First-principles data

| compound | space group | case | theory | result |
|---|---|---|---|---|
| Co-Pt-Ni compound CoPtNi | P3m1 | - | DFT-PBEsol | calculated electronic band gap 0.00 eV |
| Ruddlesden-Popper Sr2SnO4 | I4/mmm | +1% biaxial strain in the (001) plane | CHGNet 0.3.0 (machine-learned potential) | elastic strain energy 1.522 meV/atom; average of the two in-plane principal stresses (tension taken as positive) 1.509 GPa |
| full-Heusler Rh2NiSn | - | - | DFT-PBEsol | N(E) within ~0.2 eV of E_F 1.255 states/eV per atom; Fermi velocity averaged over the Fermi surface 1.871 10⁵ m/s; spin polarization around the Fermi energy -69.33 %; maximum local spin moment 0.604 μ_B |
| MoSSe | P-6m2 | -0.75% biaxial strain in the (0001) plane | SevenNet-0+D3(BJ) (machine-learned potential) | elastic strain energy 1.584 meV/atom; average of the two in-plane principal stresses (tension taken as positive) -1.833 GPa |